r2SCAN+rVV10 predicts that zinc blende GaN with Er on 8.33% of the cation sites (stress-free, one quasi-random Ga44Er4N48 cell) has a volume per cation site of 23.51 Å³.
r2SCAN+rVV10 predicts that wurtzite-type ZnO containing Ga at 8.33% of cation sites and charge-balancing cation vacancies at 4.17% of cation sites (zero pressure, one Zn42Ga4O48 SQS) has a volume per cation site of 23.30 Å³, a c/a ratio of 1.604 and a mean internal parameter u of 0.3817.
r2SCAN+rVV10 predicts that t-phase ZrO2 (space group P42/nmc) with 12.5 cation% Ti (polar-phase (111) in-plane lattice, ε∥ = 0%, this phase in its lowest-energy epitaxial orientation, single quasirandom Zr28Ti4O64 supercell) (remark: the tetragonal cell is distorted, and is tetragonal only on average) has a volume per cation site of 33.54 Å³ and a mean in-plane stress (positive if tensile) of 0.3 GPa.
r2SCAN+rVV10 predicts that polar orthorhombic ZrO2 (space group Pca2_1) with 6.25% of the cations replaced by In and 6.25% by Nb (stress-free, single Zr28In2Nb2O64 special quasirandom structure, collective polarization reversal through the Pbcm intermediate with oxygen crossing the cation planes) has a volume per cation site (at the transition state) of 33.00 Å³ and a calculated band gap (at the transition state) of 3.8 eV.
r2SCAN+rVV10 predicts that Sr-doped polar orthorhombic ZrO2 (Pca2₁) with Sr on 3.12% of cation sites and charge-compensating vacancies on 1.56% of O sites ((001) thin film, in-plane biaxial strain -2%, one Zr31SrO63 quasirandom supercell, homogeneous ferroelectric switching along the polar/spacer layer-exchange path) has a volume per cation site (at the transition state) of 33.30 Å³ and a calculated band gap (at the transition state) of 4.1 eV.
r2SCAN+rVV10 gives Zn+Ti co-substituted GaN in the zinc blende structure (cation site fractions: Zn 25%, Ti 25%) (zero pressure, one Ga24Zn12Ti12N48 SQS) a volume per cation site of 23.32 Å³.
r2SCAN+rVV10 gives polar orthorhombic HfO2 (space group Pca2_1) with 3.12% of the cations replaced by Lu and 3.12% by Nb (zero pressure, one Hf30LuNbO64 SQS) a volume per cation site of 33.15 Å³ and a mean polar displacement of the anions from their fluorite sites of 0.286 Å.
r2SCAN+rVV10 gives tetragonal (P42/nmc) ZrO2 with Ge on 25% of the cation sites (stress-free, one quasi-random Zr24Ge8O64 cell) (remark: the tetragonal cell is distorted, and is tetragonal only on average) a volume per cation site of 33.18 Å³.